Simulation summary

| Formula | Space group | Method | Calculated band gap [eV] |
|---|---|---|---|
| La3CAs | Pm-3m | PBEsol+SOC | 0.0 |